Within HISS, the (010) Ag2Cu7Al3 surface in Imm2, No. 44 (16.6 Å film) (remark: doubtful: it includes the strain energy of another functional's geometry) is found to have a surface energy of 1.6 J/m².
the (010) MgPt2Si2 surface in C2/m, No. 12 (10.3 Å film) was studied in HISS (remark: doubtful: it includes the strain energy of another functional's geometry), where its surface energy equals 2.2 J/m².
SrRhSn in P4/nmm was studied in DFT (PBEsol), where its formation energy equals -0.6 eV per atom.
Within DFT (PBEsol), a neutral Hf_{i} center in Mg3Hf3Zr in P63/m, No. 176 (28-atom cell) is found to have a density of states within about 0.4 eV of the Fermi level of 0.784 states/eV per atom.
Within r2SCAN meta-GGA, a Cl_{O} center (6-fold site) in SrCu2O3 in Cmmm, No. 65 (1 in 18) is found to have a lattice constant a of 3.975 Å, a lattice constant b of 11.62 Å, a lattice constant c of 3.565 Å, a mean distance from the doped site to its 2 nearest neighbours of 2.169 Å and a change in volume per atom of 4.067 %.
Within DFT (PBEsol), the (100) surface of Fe5Ga in C2/m (6.9 Å film) is found to have a surface energy of 2.8 J/m².
An Al_{Ge} center in LaRh6Ge3As in P-6m2, No. 187 (1 in 9) was studied in r2SCAN+rVV10+SOC, where its density of states within about 0.4 eV of the Fermi level equals 0.373 states/eV per atom.
Within HSE06 hybrid DFT, the (110) surface of LaPt3Al2 in Cmcm (19.0 Å film) is found to have a work function of 3.6 eV.
The (11-20) surface of Ni3Ag3Sn2 in R-3m (4.3 Å film) was studied in HSE06 hybrid DFT (remark: doubtful: it includes the strain energy of another functional's geometry), where its surface energy equals 1.0 J/m².
An ultrathin sheet of PtV2Te6 in C2/m, No. 12 (1 layer) was studied in r2SCAN+D3(BJ)-ATM, where its calculated band gap equals 0.0 eV.
Within r2SCAN+rVV10, a Nb_{Ti} center (next to 1 Rh, 1 Ta and 9 Ti) in Ti8Ta2Rh in P-1, No. 2 (1 in 24) (remark: doubtful: it includes the strain energy of another functional's geometry) is found to have a substitution energy of 0.2 eV.
A W_{Nb} center in Nb2Cr3Fe in R-3m, No. 166 (1 in 8) was studied in DFT (PBEsol), where its substitution energy equals 0.3 eV.
Within HSE06 hybrid DFT, the (101) surface of Nb4Ru5Zn in P4/mmm (12.3 Å film) is found to have a density of states within about 0.2 eV of the Fermi level of 0.307 states/eV per atom.
A Zn_{Cu} center in Ca3Cu2 in P4/mbm, No. 127 (1 in 12) was studied in DFT-LDA, where its density of states within about 0.4 eV of the Fermi level equals 0.687 states/eV per atom.
Within PET-OMat-S (machine-learned potential), the (001) CrRh2 surface in I41/amd, No. 141 (22.6 Å film) is found to have a surface energy of 2.5 J/m².
Within vdW-DF-cx, a neutral Va_{Sn} center (site 1 of 3) in Rh6BSn4 in P63/mmc, No. 194 (44-atom cell, from the pure elements) (remark: doubtful: it includes the strain energy of another functional's geometry) is found to have a formation energy of 3.7 eV.